First-principles data

Within r2SCAN+rVV10, (Be, Si)-codoped w-AlN with Be on 16.7% and Si on 16.7% of cation sites (cell and ions relaxed to zero stress, single Al32Be8Si8N48 SQS cell) (remark: this method missed its lab check) is found to have an electromechanical coupling kt² of 4.5 %.
Within RPBE//rev-vdW-DF2, the dissociation of adsorbed Si2H6 into adsorbed SiH3SiH2 and H on Si-precovered Mo(110) (10.7 Si atoms per nm²) (periodic surface cell of 1.12 square nanometres) is found to have a reverse activation barrier from the separately adsorbed products of 1.26 eV and an energy of the transition state relative to the gas-phase reactant of 0.49 eV.